Calculated properties

Ga4Bi3As (I-42m), (102) surface by r²SCAN → surface energy per unit area 0.4 J/m2
Ag1 In3 Li2 Pd2 Ti3 (Imm2), (011)-oriented surface by r²SCAN (remark: may be polar) → surface energy per unit area 1.2 J/m2
Al1 Ir1 Ta1 (Cmcm), (112)-oriented surface by r²SCAN → surface energy per unit area 2.3 J/m2
Cu1 Lu1 Te3 Zn1 (R3m), (0001)-oriented surface by r2SCAN+rVV10 (remark: may be polar) → surface energy per unit area 0.6 J/m2
O8 Sn1 Ti3 (C2/m), (40$\bar{1}$)-oriented surface by r²SCAN → surface energy per unit area 0.8 J/m2
O1 Y3 Zr1 (Pm$\bar{3}$m), (221)-oriented surface by r²SCAN → surface energy per unit area 1.3 J/m2
L-antimony(III) oxyfluoride (Pnma), (301)-oriented surface by r²SCAN → surface energy per unit area 0.1 J/m2
Be8 Si3 (Ibam), (121)-oriented surface by r²SCAN → surface energy per unit area 0.4 J/m2
Be4 Co1 Cu1 Fe2 (P4/mmm), (001)-oriented surface by r²SCAN → surface energy per unit area 1.9 J/m2
Po3 Te2 (R$\bar{3}$m), (10$\bar{1}$1)-oriented surface by r2SCAN+rVV10 → surface energy per unit area 0.3 J/m2
half-Heusler TiRhBi, (100)-oriented surface by r²SCAN (remark: may be polar) → surface energy per unit area 1.7 J/m2
Al4 Au1 Sr1 (Cmcm), (010)-oriented surface by r²SCAN → surface energy per unit area 0.9 J/m2
S4 Y3 (Pm$\bar{3}$m), (310)-oriented surface by r²SCAN → surface energy per unit area 0.8 J/m2
MgAlSiP3 (C2221), (310) surface by r²SCAN → surface energy per unit area 0.9 J/m2
Bi1 K2 Nb1 O6 (Fm$\bar{3}$m), (211)-oriented surface by r²SCAN → surface energy per unit area 0.8 J/m2
Al2 Ba1 Ge2 (I4/mmm), (001)-oriented surface by r²SCAN → surface energy per unit area 0.5 J/m2
Ba2 Nb2 O12 Ti1 W1 (P1), (010)-oriented surface by r2SCAN+rVV10 (remark: may be polar) → surface energy per unit area 1.0 J/m2
As2 Bi1 In2 (P$\bar{6}$m2), (10$\bar{1}$2)-oriented surface by r2SCAN+rVV10 → surface energy per unit area 0.5 J/m2
B4 Be1 Cr3 Si1 (Imm2), (112)-oriented surface by r²SCAN → surface energy per unit area 2.1 J/m2
beryllium orthovanadate (P$\bar{4}$), (101)-oriented surface by r²SCAN (remark: may be polar) → surface energy per unit area 0.6 J/m2
Al1 As4 Ga1 Ge1 Hg1 (P222), (210)-oriented surface by r²SCAN → surface energy per unit area 0.6 J/m2
Cs3 Sb1 Te4 (Pnma), (210)-oriented surface by r2SCAN+rVV10 (remark: perhaps lowered by a distortion) → surface energy per unit area 0.3 J/m2
Br1 K3 S1 Se1 Te1 (Pm), (010)-oriented surface by r²SCAN → surface energy per unit area 0.2 J/m2
Na2SnGeI3Br3 (R3), (11-26) surface by r2SCAN+rVV10 → surface energy per unit area 0.2 J/m2